First-principles data

4H-silicon carbide, vacancy-vacancy pair (Va_C–Va_Si), 4H polytype, charge -3, spin 1/2, on the hexagonal site of C and the quasi-cubic site of Si, about Cs symmetry, nucleus: C with 4 Si at 1.88 to 1.90 Å, 1.9 Å from the atom with the most spin, mean of 2 alike | HSE06 | principal ¹³C hyperfine value (smallest in size) 10.8 MHz | principal ¹³C hyperfine value (middle in size) 11.1 MHz | principal ¹³C hyperfine value (largest in size) 20.8 MHz | core-polarization part of the isotropic ¹³C hyperfine coupling -2.47 MHz
decomposition of adsorbed RhO(chd) to adsorbed RhO and adsorbed 1,3-cyclohexadiene on Rh(111), chd: 1,3-cyclohexadiene | rev-vdW-DF2 (remark: DFT didn't follow the whole path) | Rh-C distance in the transition state (breaking bond) 2.05 Å | magnitude of the transition state's imaginary frequency (rigid slab) 118 cm-1 | net Bader charge on the adsorbate in the transition state -0.50 e | zero-point correction to the forward barrier -0.07 eV
beta-silicon nitride [P63/m], C-vacancy pair (C_N–Va_N), charge +1, spin 1/2, on the N site with 3 Si at a mean 1.74 Å and the N site with 3 Si at a mean 1.74 Å, about C1 symmetry, nucleus: Si with 3 N at 1.73 to 1.75 Å and 1 C at 1.85 Å, 1.85 Å from the atom with the most spin | DD-PBE0 on HSE06 geometries (remark: this charge is never the stable one) | net spin on the atom (in its Voronoi cell) 0.013 electrons
oxidation of Si(OH)3–SnH3 (SiGeSn model cluster) at the Si–Sn bond by CH3COOOH(aq), multistep oxidation in 1 M etchant with 3 extra explicit solvent waters | LC-ωPBE-D3(BJ)/SMD//B3LYP-D4 (remark: this method missed its lab check; the change with temperature is unreliable) | log10 of the Eyring rate per bond in s⁻¹ (80 °C, 1 mol/L of etchant) -1.4
polar orthorhombic ZrO2 whose cation sites are 6.25% La and 3.12% Ce, with 1.56% of the O sites vacant to compensate, fully relaxed, one Zr29La2CeO63 special quasirandom structure (SQS), single-domain, x_1 along the long axis and x_3 along P, with P referenced to fluorite | PBEsol (remark: not checked against measurements) | elastic constant C11 326 GPa | elastic constant C22 346 GPa | elastic constant C33 350 GPa | elastic constant C23 124 GPa | elastic constant C13 113 GPa | elastic constant C12 133 GPa
chlorine–hafnium neutral-atom pair in isolation, head-on approach along the lowest potential curve found, at the stated c.m. energy | scalar-relativistic MP2 (remark: not checked against measurements; lacks spin-orbit coupling, which matters here) | distance of closest approach (at 1 eV) 1.712 Å | distance of closest approach (at 3 eV) 1.656 Å | distance of closest approach (at 10 eV) 1.522 Å | distance of closest approach (at 30 eV) 1.324 Å | distance of closest approach (at 100 eV) 1.055 Å
Fe3Al2Si4 [Cmcm], r2SCAN-relaxed structure, a < c < b | PBEsol | ballistic conductance per area (across the (111) plane) 0.490 ×10¹⁵ S/m²
non-crystalline In–Ga–Zn oxide with [In]:[Ga]:[Zn] = 2:1:2, O atom (bonded to 1 In, 1 Ga and 2 Zn; 2.80 Å from the defect) at an O vacancy holding two H (charge +2; as one H on metal and a hydroxyl; the missing O was bonded to 2 In, 1 Ga and 1 Zn; nearest metals Zn at 1.9 Å, In at 2.2 Å, Ga at 2.4 Å, In at 2.6 Å and Zn at 3.2 Å) | r2SCAN (remark: such values missed their lab check; a learned potential made the glass) | quadrupole coupling C_Q of ¹⁷O -1.78 MHz | field-gradient asymmetry η 0.61
SiCl2* dissociation to SiCl* + Cl* over Si-precovered, Si-terminated CoSi2(111) (16.1 adatoms/nm²), slab area 1.12 × 10⁻¹⁴ cm² per cell | optB88-vdW//rev-vdW-DF2 (remark: the same calculation in rev-vdW-DF2 missed its lab check on clean surfaces' barriers) | activation barrier from the adsorbed reactant 0.56 eV | reverse activation barrier from the separately adsorbed products 0.74 eV | energy of the transition state relative to the gas-phase reactant -1.13 eV | energy of the transition state less that on the clean surface, both relative to the gas 0.32 eV
V_O in a-InGaZnO4 (cooling rate 3 K/ps), Fermi level at the conduction band edge, relative to ½O2 | HSE06 (remark: a learned potential made the glass; not checked against measurements) | standard deviation over samples of the lowest formation energy plus long-range migration barrier (charge +2) 0.17 eV
amorphous In-Ga-Zn oxide (In:Ga:Zn = 1:2:1), O atom (bonded to 2 In and 1 Ga; 2.60 Å from the defect) at an O vacancy holding one H (charge -1; as H on metal; the missing O was bonded to 1 In, 2 Ga and 1 Zn; nearest metals Ga at 1.6 Å, In at 1.8 Å, Ga at 2.1 Å, Zn at 2.6 Å and Zn at 3.6 Å) | r2SCAN (remark: not checked against measurements; a learned potential made the glass; metals trap two of the electrons, and in HSE06 such forms are almost never as stable as charge +1; without the cell's charged background, about 0.2 eV higher per unit of positive charge; with the core hole its sign may differ) | initial-state O 1s binding-energy shift (relative to its element's mean in the defect-free film) -0.70 eV | initial-state O 1s binding-energy shift (relative to the same atom without the defect) -0.12 eV
non-crystalline In–Ga–Zn oxide with [In]:[Ga]:[Zn] = 2:1:1, O atom (bonded to 1 In and 2 Ga; 2.64 Å from the defect) at interstitial H (charge -1; as a hydroxyl; nearest metals Ga at 2.5 Å, Ga at 2.6 Å, In at 2.7 Å, In at 2.7 Å and In at 2.8 Å) | r2SCAN (remark: such values missed their lab check; a learned potential made the glass; metals trap two of the electrons, and in HSE06 such forms are almost never as stable as charge +1; includes a lasting rearrangement of the glass) | quadrupole coupling C_Q of ¹⁷O 4.59 MHz | field-gradient asymmetry η 0.43
AlCl3 adsorbed on bare Cu(100), coverage 0.99 per nm², intact | r²SCAN+rVV10 | shortest bond from adsorbate Al to surface Cu 2.62 Å | shortest bond from adsorbate Cl to surface Cu 2.40 Å | largest change in Al-Cl bond length on adsorption 0.163 Å
amorphous HfO2 with 6.7 OH per nm², benzaldehyde adsorbed, 1.19 nm² cell | transition-state theory on r²SCAN+rVV10 (remark: not checked against measurements; one patch of a glass that a learned potential made) | Arrhenius activation energy of molecular desorption (250 °C) 1.28 eV | log10 of the prefactor of molecular desorption in s⁻¹ (250 °C) 18.0 | log10 of the rate constant of molecular desorption in s⁻¹ (150 °C) 2.8 | log10 of the rate constant of molecular desorption in s⁻¹ (250 °C) 5.7 | log10 of the rate constant of molecular desorption in s⁻¹ (350 °C) 7.6 | log10 of the rate constant of molecular desorption in s⁻¹ (450 °C) 9.0
uncovered (110) face of tungsten, Al atom (in CH3Al; bonded to C, and to 4 W of the surface) of reacted AlMe3 (split into CH3Al (on W) and 2 × CH3 (on W)), adsorption density 0.88 nm⁻² | RPBE ΔSCF on r²SCAN+rVV10 geometries (remark: not checked against measurements; other products may be lower) | core-level Al 2p3/2 binding-energy shift (relative to Al bonded to 3 C in gaseous AlMe3, after adding the adsorbate-free surface's work function) -2.66 eV
LaPd2Ge2 [I4/mmm], geometry optimized at the r²SCAN level | r2SCAN | product ρλ of resistivity and mean free path (constant mean free path, along a) 15.4 ×10⁻¹⁶ Ω m² | product ρλ of resistivity and mean free path (constant mean free path, along c) 8.78 ×10⁻¹⁶ Ω m² | product ρλ of resistivity and mean free path (constant mean free path, from the conductivity's mean over directions) 12.3 ×10⁻¹⁶ Ω m²
substitutional F at the O site in a-InGaZnO with In:Ga:Zn = 1:3:6, oxygen site, original nearest neighbors: Ga 1.82 Å, Zn 1.87 Å, Zn 1.94 Å | DD-PBE0 (remark: a learned potential made the glass; not checked against measurements; one site in one model) | reaction energy of filling the O vacancy (negative if favourable) (from ½F2, charge 0 when empty and +1 when filled, Fermi level at the conduction band minimum) -3.17 eV | reaction energy of filling the O vacancy (negative if favourable) (from ½F2, charge +2 when empty and +1 when filled, Fermi level at the conduction band minimum) -5.24 eV
Sn at the Σ13 (431)[-111] symmetric tilt grain boundary in bcc Mo, substituting on the most open Mo site, one solute atom per 1.01 nm² | r2SCAN (remark: this method missed its lab check) | segregation energy from a substitutional site in bulk Mo (negative if bound) -0.74 eV
bond scission of adsorbed CH3CH(CH3)OH that gives CH3CH(CH3)O* and H* on iridium (111) | RPBE//rev-vdW-DF2 | activation barrier from the adsorbed reactant 0.90 eV | energy of the transition state relative to the gas-phase reactant 0.93 eV
SiBr2 adsorbed on Si-terminated ZrSi2(021) (axes c < a < b) | detailed balance with unit sticking on rev-vdW-DF2 (remark: this method missed its lab check on binding energies; some starts fell apart, so it may be short-lived) | log10 of the desorption rate constant in s⁻¹ (200 °C) -7.5 | log10 of the desorption rate constant in s⁻¹ (300 °C) -3.2 | log10 of the desorption rate constant in s⁻¹ (400 °C) -0.3
substitutional F at the O site in a-InGaZnO with In:Ga:Zn = 1:3:2, parent site O, CN = 3: Ga (1.84 Å), Zn (1.89 Å), In (2.16 Å) | DD-PBE0 (remark: a learned potential made the glass; not checked against measurements; one site in one model; may include the glass's own relaxation; the ion has left its site, so it's more like an interstitial near a neutral vacancy) | transition level below conduction band (+1/-1) 0.10 eV
bond scission of adsorbed CHOH that gives COH* and H* on cobalt (0001) | rev-vdW-DF2 (remark: not checked against measurements) | reaction energy (each species adsorbed separately) -0.72 eV
alpha-Al2O3 [R-3c], Mo on Al's site, charge +3 | r2SCAN | on-site force constant of Mo (softest direction) 37.1 eV/Å² | on-site force constant of Mo (intermediate direction) 44.3 eV/Å² | on-site force constant of Mo (stiffest direction) 44.3 eV/Å²
SiOCH, modeled as methylated amorphous SiO2 with 2.8 Si-CH3 and 1.4 OH per nm², reaction O-H* + HfCl4 → O-HfCl3* + HCl at a full inhibitor layer of bis(dimethylamino)dimethylsilane (bound by SiMe2(NMe2)2 + H* → SiC4H12N* + C2H7N; 0.7 per nm²), 1.45 nm² surface unit cell, gas-phase pressure of 10 Pa | transition-state theory on HSE06-D3(BJ)//r²SCAN+rVV10 (remark: not checked against measurements; one patch of a glass that a learned potential made; the slab may have a lower form; with estimated vibrations) | log10 of the net rate per site in s⁻¹, ignoring competing reactions (150 °C) -0.7 | log10 of the net rate per site in s⁻¹, ignoring competing reactions (250 °C) -0.6 | log10 of the net rate per site in s⁻¹, ignoring competing reactions (350 °C) -0.5
zinc oxide, Mg-vacancy pair (Mg_Zn–Va_Zn), charge 0, spin 1, about C1 symmetry, nucleus: Zn with 4 O at 1.94 to 2.01 Å, 5.31 Å from the atom with the most spin | HSE06 (remark: the isotropic part lacks core polarization) | isotropic ⁶⁷Zn hyperfine coupling a -8.86 MHz | axial ⁶⁷Zn hyperfine coupling b (A∥ = a + 2b) -0.81 MHz
NiI adsorbed on Ni/Si-terminated NiSi(111) | optB88-vdW//rev-vdW-DF2 (remark: the same calculation in rev-vdW-DF2 missed its lab check) | formation energy (against Ni(s), HI(g) and H2(g)) -2.28 eV
wurtzite GaN with Lu on 8.33% of the cation sites, (0001) film at -3% biaxial strain, one quasi-random Ga44Lu4N48 cell, lowest unconstrained path found for polarization reversal in 48 formula units | r²SCAN+rVV10 (remark: not checked against measurements) | switching barrier 117.9 meV per formula unit
reaction SiCl3I(g) → SiCl2I(g) + Cl(g) | ωB97M-V//ωB97X-D3(BJ) (remark: not checked against measurements) | bond dissociation energy at 0 K 4.60 eV
RuTi [Pm-3m], W substitutional on Ti | r2SCAN | Bader charge of W 0.58 e | magnetic moment of W 0.0 μB | relaxation volume 0.6 Å³ | shortest W-Ru distance 2.65 Å | shortest W-Ti distance 3.08 Å
pristine TiN(100), ordered monolayer of the thiol C8H18S (R-SH → RS* + ½ H2, R = octyl), molecules packed at 3.2 per nm², 2 to a cell | rev-vdW-DF2 (remark: this kind of calculation missed its lab check; such tilts were far too large) | mean tilt of the tails from the surface normal 55 degrees
clean (0001) facet of Ru, inhibitor layer of methanesulfonic acid (bound by MeSO3H → CH3SO3* + ½ H2), surface cell area 1.57 nm², 0.6 molecules nm⁻² | r²SCAN+rVV10 | work function 4.35 eV
the gas-phase dissociative electron attachment e⁻ + CuF2 → CuF⁻ + F | ωB97M-V//ωB97X-D3(BJ) (remark: not checked against measurements) | thermochemical threshold energy at 0 K 2.56 eV